We ran r2SCAN meta-GGA on amorphous Mo78Hf22 (remark: a learned potential made the glass) and found that its modulus of elasticity in tension is 113.226 GPa.
When melt-quenched amorphous iron-tantalum-boron (75 at.% Fe, 7 at.% Ta and 18 at.% B) is calculated with r2SCAN meta-GGA (remark: a learned potential made the glass; the density missed its lab check), the modulus of elasticity in tension is 150.267 GPa, the mean coordination by solid-angle shells is 12.275 and the mean bond length by solid-angle shells is 2.504 Å.
We ran r2SCAN meta-GGA on melt-quenched amorphous zirconium-hafnium-phosphorus (71 at.% Zr, 21 at.% Hf and 8 at.% P) (remark: a learned potential made the glass) and found that its modulus of elasticity in tension is 70.203 GPa.
We ran r2SCAN meta-GGA on melt-quenched amorphous tungsten-silicon-phosphorus (70 at.% W, 16 at.% Si and 14 at.% P) (remark: a learned potential made the glass) and found that its modulus of elasticity in tension is 191.845 GPa.